DFT results

A neutral missing nickel atom (V_Ni) (12-fold site) in CNi6Zn2 (P4/mmm) (36-atom host supercell, chemical potentials taken from the elemental phases) was studied in vdW-DF2 (remark: doubtful: it includes the strain energy of another functional's geometry), where its formation energy E_f equals 0.37 eV.
Within PBEsol, a neutral Ga vacancy in BaGaAl (P4/nmm) (24-atom cell, from the pure elements) (remark: doubtful) is found to have a formation energy E_f of 2.07 eV.
Within PET-OMat-S (machine-learned potential), a neutral missing cadmium atom (V_Cd) in CdHgMgTe3 (P-4m2) (24-atom host supercell, chemical potentials taken from the elemental phases) is found to have a formation energy E_f of 2.45 eV.
A neutral Si vacancy (site 2 of 2) in Y8Si5As (I-4) (28-atom cell, from the pure elements) was studied in r2SCAN+SOC (remark: doubtful: it includes the strain energy of another functional's geometry), where its formation energy E_f equals 2.85 eV.
Within HSE06, a neutral missing nickel atom (V_Ni) (site 2 of 3) in Ni5Si (Pmmn) (24-site supercell, μ_Ni at the Ni-rich limit) (remark: doubtful: it includes the strain energy of another functional's geometry) is found to have a formation energy E_f of 1.30 eV.
Within PBEsol, a neutral Mn-on-Sn antisite in Zr6MnSn2 (P-62m) (27-atom cell, from the pure elements) is found to have a formation energy E_f of 2.49 eV.
Within PET-MAD-S 1.6+D3(BJ) (machine-learned potential), neutral cadmium on the zinc site (Cd_Zn) (site 1 of 2) in CdMgTe4Zn2 (I-4) (40-atom host supercell, chemical potentials taken from the elemental phases) is found to have a formation energy E_f of 0.06 eV.
Within rev-vdW-DF2, a neutral interstitial carbon atom (C_i) in B4ScY (P6/mmm) (24-atom host supercell, chemical potentials taken from the elemental phases) (remark: doubtful: it includes the strain energy of another functional's geometry) is found to have a formation energy E_f of 2.13 eV.